DFT results

compound & symmetry & case & method & remark & result \\
\hline
WSiC$_2$ & R3m & - & PBEsol & - & electronic density of states near the Fermi level (within about 0.2 eV) 0.411 states/eV per atom; average electron speed at the Fermi level 3.432 10⁵ m/s; polycrystalline shear modulus in the Voigt-Reuss-Hill approximation 114.7 GPa; E$_{Hill}$ 295.8 GPa; elastic modulus C$_{11}$ 428.8 GPa; elastic modulus C$_{12}$ 138.7 GPa \\
Al$_6$P$_3$As$_2$Sb & Cm & neutral As on the P site (site 2 of 3), 72-atom cell, μ$_i$ = μ$_i$(pure element) & AM05 & doubtful: it includes the strain energy of another functional's geometry & formation enthalpy 0.18 eV \\
MgVO3 & Cmcm & (010) surface, 20.3 Å film & HSE12s & - & maximum local spin moment 0.800 μ_B \\
intermetallic Ag$_2$In$_3$ & C2/m & (110) face, film thickness 9.0 Å & HSEsol & doubtful: it includes the strain energy of another functional's geometry & surface energy per unit area 0.57 J/m² \\
intermetallic Ti$_5$Mo & P$\bar{1}$ & (110) face, film thickness 7.9 Å & PBEsol & - & surface energy per unit area 2.39 J/m² \\
LaY5Sb6 & C2/m & (010) surface, 19.6 Å film & r²SCAN+rVV10 & doubtful: it includes the strain energy of another functional's geometry & surface energy per unit area 1.31 J/m² \\
NbTi$_2$Si$_2$C$_5$ & P3m1 & Si-site Sb (site 1 of 2), 1/8 substitution & WC & - & electronic density of states near the Fermi level (within about 0.4 eV) 0.338 states/eV per atom \\
intermetallic YSc$_2$Pd$_4$In & R$\bar{3}$m & Y-site Gd, 1/4 substitution & HSE06 & - & electronic density of states near the Fermi level (within about 0.4 eV) 0.463 states/eV per atom; spin polarization P close to the Fermi level 0.18 %; net spin magnetic moment per cell 7.459 μ_B; maximum local spin moment 7.112 μ_B \\
tetragonal tungsten(VI) oxide & P4/nmm & W-site Li, 1/8 substitution & r2SCAN & - & a-axis lattice constant 5.359 Å; unit-cell edge length c 3.927 Å; mean distance between the dopant and its 6 nearest neighbours 1.958 Å; change in average atomic volume 0.623 % \\
intermetallic CoCu$_2$Al$_2$ & I4mm & (110) face, film thickness 8.4 Å & vdW-DF2 & doubtful: it includes the strain energy of another functional's geometry & surface energy per unit area 0.84 J/m² \\
ZnAlGaSiAs4 & I-4 & - & rVV10 & - & polycrystalline longitudinal elastic wave velocity v$_l$ 5.164 km s⁻¹; S-wave velocity of the polycrystalline material 3.024 km s⁻¹; Debye temperature (elastic) 349.7 K \\
cesium sodium magnesium oxide CsNaMgO$_2$ & C2/c & (001) face, film thickness 9.7 Å & PBEsol & - & IP 3.20 eV \\
CuO & I4/m & Fe substituting for Cu, 1 in 16 & HSE06 & doubtful: the cells may be in different spin or electronic states, so their differences needn't come from the stated change & electronic density of states near the Fermi level (within about 0.4 eV) 0.140 states/eV per atom \\
Fr3Bi & Fm-3m & (110) surface, 9.9 Å film & r2SCAN & - & work function Φ 2.26 eV \\
MnBi2Se4 & I41/amd & neutral Se vacancy, 28-atom cell & PBEsol & - & net spin magnetic moment per cell 0.084 μ_B; maximum local spin moment 4.168 μ_B \\
La$_3$RhZn$_3$SnGe & P$\bar{6}$ & - & vdW-DF2 & - & electronic density of states near the Fermi level (within about 0.4 eV) 0.457 states/eV per atom \\
iodine monochloride & Cmcm & I-site Te, 1/16 substitution & LDA & - & net spin magnetic moment per cell 0.999 μ_B; maximum local spin moment 0.411 μ_B \\
indium aluminum antimonide In$_7$AlSb$_8$ & Amm2 & neutral Al on the Sb site (site 4 of 4), 32-atom cell, μ$_i$ = μ$_i$(pure element) & r2SCAN & - & formation enthalpy 2.05 eV \\
intermetallic MnPd$_3$Al$_4$ & P4/mmm & - & PBEsol & - & elastic modulus C$_{13}$ 141.6 GPa; elastic modulus C$_{33}$ 193.6 GPa; elastic modulus C$_{44}$ 99.28 GPa; maximum local spin moment 1.445 μ_B; ν$_{VRH}$ 0.328; polycrystalline longitudinal elastic wave velocity v$_l$ 5.842 km s⁻¹ \\
Sn$_3$Ge$_7$Si$_6$ & Cm & neutral Sn vacancy (site 2 of 3), 32-atom cell, μ$_i$ = μ$_i$(pure element) & HSE06 & doubtful: it includes the strain energy of another functional's geometry & formation enthalpy 2.20 eV \\
hafnium tantalum tin sulfide HfTaSnS$_6$ & P3m1 & S-site F (site 3 of 6), 1/24 substitution & rVV10 & - & electronic density of states near the Fermi level (within about 0.4 eV) 0.350 states/eV per atom \\
Hf3Ti2C2N3 & Imm2 & - & PET-OMat-S (machine-learned potential) & without LO-TO splitting & highest optical phonon frequency at Γ 635 1/cm \\
K4Ru2OCl10 & I4/mmm & Ca substituting for K (12-fold site), 25% Ca & HISS & - & net spin magnetic moment per cell 1 μ_B; maximum local spin moment 0.955 μ_B \\
LaIrGe2Si & I4mm & neutral Ir-on-La antisite, 25-atom cell, from the pure elements & r2SCAN & - & formation enthalpy 5.28 eV \\